Simulation summary

transition-state theory on optB88-vdW//r2SCAN+rVV10 gives MoO2Cl2 adsorbed on a full inhibitor layer of (dimethylamino)dimethyl(3,3,3-trifluoropropyl)silane (bound by SiMe2(C2H4CF3)(NMe2) + H* → SiC5H10F3* + C2H7N; 2.1 per nm²) on amorphous SiO2 with 4.1 OH per nm² (1.45 nm² cell, gas at 10 Pa) (remark: not checked against measurements; one patch of a glass that a learned potential made; the slab has a lower form; with estimated vibrations) a log10 of the equilibrium site occupancy (fraction of sites) by the intact molecule at 400 °C, neglecting reactions of -8.4.
HSE06-D3(BJ)//r2SCAN+rVV10 gives bis(2,4-dimethylpentadienyl)ruthenium adsorbed on amorphous Al2O3 with 7.2 OH per nm² (2.22 nm² cell) (remark: not checked against measurements; one patch of a glass that a learned potential made; the slab has a lower form) a molecular adsorption energy, E(surface + molecule) − E(surface) − E(molecule) of -1.29 eV.
ωB97M-V//r2SCAN+rVV10 predicts that the reaction O-H* + Hf(NMe2)4 → O-Hf(NMe2)3* + HNMe2 (Hf(NMe2)4 = tetrakis(dimethylamido)hafnium) at a full inhibitor layer of benzotriazole (bound by benzotriazole + OH* → C6H4N3* + H2O; 4.2 per nm²) on a-HfO2 (6.7 OH/nm²) (supercell area of 1.19 nm²) (remark: not checked against measurements; a higher saddle may lie on the way; a surface atom is drawn up, over an unknown barrier; an unconfirmed saddle; one patch of a glass that a learned potential made) has an ETS relative to the separated reactants of 2.51 eV, an activation barrier relative to the adsorbed state of 3.49 eV and a transition-state energy difference between the inhibited and uninhibited surfaces (inhibited − uninhibited, each at its best site) of 4.64 eV.
optB88-vdW//r2SCAN+rVV10 gives the reaction C5H13O2Si* + H* → C3H8 + C2H6O2Si* at a full inhibitor layer of trimethoxy(propyl)silane (bound by Si(nPr)(OMe)3 + H* → SiC5H13O2* + CH4O; 2.0 per nm²) on amorphous WO3 with 4.1 OH per nm² (a model of tungsten's native oxide) (1.46 nm² cell) (remark: r2SCAN+rVV10 missed its lab check on layers' densities and losses; a higher saddle may lie on the way; a lower path may exist; one patch of a glass that a learned potential made) an activation energy barrier of 2.10 eV.
transition-state theory on optB88-vdW//r2SCAN+rVV10 predicts that MoF6 adsorbed on β-Si3N4(0001) with Si-H and NH surface densities of 6.0 and 6.0 nm⁻² (supercell area of 1.50 nm²) (remark: not checked against measurements; includes a rearrangement of the surface; the adsorbed molecule has a nearly broken bond) has a molecular desorption activation energy from the local Arrhenius slope at 250 °C of 1.21 eV, a log10 of the molecular desorption rate constant in s⁻¹ at 150 °C of 1.1, a log10 of the molecular desorption rate constant in s⁻¹ at 250 °C of 3.9, a log10 of the molecular desorption rate constant in s⁻¹ at 350 °C of 5.7 and a log10 of the molecular desorption rate constant in s⁻¹ at 450 °C of 7.1.
transition-state theory on r2SCAN+rVV10 predicts that the reaction [C4H7O2]* + HfCp(NMe2)3 → NMe2* + [C4H7O2]Hf(C5H5)(NMe2)2* (HfCp(NMe2)3 = (cyclopentadienyl)tris(dimethylamido)hafnium) at a full inhibitor layer of butanoic acid (bound by nPrCOOH → C4H7O2* + ½ H2; 6.1 per nm²) on bare Cu(111) (1.48 nm² cell, gas at 10 Pa) (remark: not checked against measurements; a surface atom is drawn up, over an unknown barrier; from a constrained structure, not a true saddle; with estimated vibrations) has a log10 of the attempt frequency for reaction from the adsorbed state in s⁻¹ at 250 °C of 12.7 and a base-10 logarithm of the unimolecular rate constant from the adsorbed state in s⁻¹ at 250 °C of -43.7.
r2SCAN+rVV10 gives the reaction [C6H6N]* + Mo(CO)6 → [C6H6N]Mo(CO)5* + CO at a full inhibitor layer of aniline (bound by aniline → C6H6N* + ½ H2; 4.5 per nm²), less one molecule per cell, on clean TiN (100) facet (supercell area of 1.78 nm²) (remark: not checked against measurements) an ETS relative to the separated reactants of 0.80 eV, an E(adsorbed products) − E(separated reactants) of 0.38 eV and a ΔEr for non-interacting reactants going to non-interacting products of 0.50 eV.
transition-state theory on rev-vdW-DF2//r2SCAN+rVV10 predicts that the reaction Si-H* + Hf(NEtMe)4 → Si-NEtMe* + HfH(NEtMe)3 (Hf(NEtMe)4 = tetrakis(ethylmethylamido)hafnium) on (0001) face of 4H-SiC with a single hydrogen atom on every outermost silicon (1.56 nm² supercell, gas pressure 10 Pa) (remark: this method missed its lab check on sticking probabilities; a lower path may exist; on the hexagonally stacked one of this polytype's two terraces; with estimated vibrations) has a base-10 logarithm of the unimolecular rate constant from the adsorbed state in s⁻¹ at 250 °C of -16.2.
transition-state theory on optB88-vdW//r2SCAN+rVV10 gives the reaction C2H5O* + H2O → EtOH + OH* at a full inhibitor layer of ethanol (bound by EtOH + OH* → C2H5O* + H2O; 4.5 per nm²) on hydroxylated monoclinic ZrO2(-111), with 4.5 bridging OH per nm² (1.33 nm² cell, gas at 10 Pa) (remark: r2SCAN+rVV10 missed its lab check on layers' densities and losses; a lower path may exist; other bonds change too) a log10 of the net turnover frequency in s⁻¹ at 150 °C, neglecting competing reactions of 0.8, a log10 of the net turnover frequency in s⁻¹ at 250 °C, neglecting competing reactions of 2.3, a log10 of the net turnover frequency in s⁻¹ at 350 °C, neglecting competing reactions of 2.6 and a log10 of the net turnover frequency in s⁻¹ at 450 °C, neglecting competing reactions of 2.5.
transition-state theory on HSE06-D3(BJ)//r2SCAN+rVV10 gives the reaction Ru(tmm)(CO)3 → Ru(tmm)(CO)2* + CO (Ru(tmm)(CO)3 = tricarbonyl(trimethylenemethane)ruthenium) at a full inhibitor layer of butanethiol (bound by BuSH + OH* → C4H9S* + H2O; 4.1 per nm²) on OH-terminated a-MoO3 (4.1 OH/nm²) as a model for molybdenum native oxide (1.46 nm² supercell, gas pressure 10 Pa) (remark: not checked against measurements; an unconfirmed saddle; one patch of a glass that a learned potential made; with estimated vibrations) a base-10 logarithm of the unimolecular rate constant from the adsorbed state in s⁻¹ at 250 °C of -14.6.
transition-state theory on ωB97M-V//r2SCAN+rVV10 predicts that the reaction MoOF3* + H2 → MoHOF2* + HF on AlN(0001), with NH2 on three in four of the top Al atoms and NH3 on the rest, carrying the product of N-H* + MoOF4 → N-MoOF3* + HF (1.00 nm² cell, gas at 10 Pa) (remark: not checked against measurements; the polar slab has an unscreened field; the precursor's own reaction is doubtful; the reference surface relaxed to a lower form) has a log10 of the net turnover frequency in s⁻¹ at 150 °C, neglecting competing reactions of -14.9, a log10 of the net turnover frequency in s⁻¹ at 250 °C, neglecting competing reactions of -11.6, a log10 of the net turnover frequency in s⁻¹ at 350 °C, neglecting competing reactions of -9.3 and a log10 of the net turnover frequency in s⁻¹ at 450 °C, neglecting competing reactions of -7.7.
transition-state theory on r2SCAN+rVV10 predicts that the reaction Mo(cht)(CO)3 → C10H7MoO3* + H* (by C-H scission; Mo(cht)(CO)3 = tricarbonyl(cycloheptatriene)molybdenum) at a full inhibitor layer of pyridine (bound by pyridine → C5H4N* + ½ H2; 4.7 per nm²), less one molecule per cell, on bare W(110) (1.48 nm² cell, gas at 10 Pa) (remark: not checked against measurements; with estimated vibrations) has a log10 of the attempt frequency for reaction from the adsorbed state in s⁻¹ at 250 °C of 9.4.
transition-state theory on r2SCAN+rVV10 predicts that the reaction [C2H5O]* + Ru(EtCp)(dmpd) → dmpd* + [C2H5O]Ru(EtCp) (Ru(EtCp)(dmpd) = (2,4-dimethylpentadienyl)(ethylcyclopentadienyl)ruthenium) at a full inhibitor layer of ethanol (bound by EtOH → C2H5O* + ½ H2; 5.7 per nm²), less one molecule per cell, on bare Ru(0001) slab (1.57 nm² supercell, gas pressure 10 Pa) (remark: not checked against measurements; from a constrained structure, not a true saddle; with estimated vibrations) has a log10 of the attempt frequency for reaction from the adsorbed state in s⁻¹ at 250 °C of 14.0 and a base-10 logarithm of the unimolecular rate constant from the adsorbed state in s⁻¹ at 250 °C of -16.0.
transition-state theory on r2SCAN+rVV10 gives AlCl3 adsorbed on a full inhibitor layer of (dimethylamino)trimethylsilane (bound by SiMe3(NMe2) → SiC5H14N* + ½ H2; 2.0 per nm²) on bare Mo(110) slab (1.54 nm² supercell, gas pressure 10 Pa) (remark: not checked against measurements; the inhibitors move aside, over an unknown barrier; with estimated vibrations) a log10 of the equilibrium site occupancy (fraction of sites) by the intact molecule at 250 °C, neglecting reactions of 0.0.
rev-vdW-DF2//r2SCAN+rVV10 predicts that the reaction [C6H5N]H* + Hf(NMe2)4 → [C6H5N]Hf(NMe2)3* + HNMe2 (Hf(NMe2)4 = tetrakis(dimethylamido)hafnium) at a full inhibitor layer of aniline (bound by aniline → C6H6N* + ½ H2; 3.4 per nm²) on bare WC(0001), ending in W (0.88 nm² cell) (remark: not checked against measurements; the layer has a lower form) has an ETS relative to the separated reactants of -0.47 eV, an E(adsorbed products) − E(separated reactants) of -1.39 eV and a ΔEr for non-interacting reactants going to non-interacting products of -0.61 eV.
transition-state theory on ωB97M-V//r2SCAN+rVV10 gives tetrakis(dimethylamido)hafnium adsorbed on a full inhibitor layer of (dimethylamino)trimethylsilane (bound by SiMe3(NMe2) + H* → SiC3H9* + C2H7N; 3.3 per nm²), less one molecule per cell, on Si0.5Ge0.5(100) with Si-OH and Ge-H on every dimer, zigzagging between the two sides of the row (1.22 nm² supercell, gas pressure 10 Pa) (remark: not checked against measurements; one random arrangement of the alloy; with estimated vibrations) a log10 of the equilibrium site occupancy (fraction of sites) by the intact molecule at 250 °C, neglecting reactions of -6.8.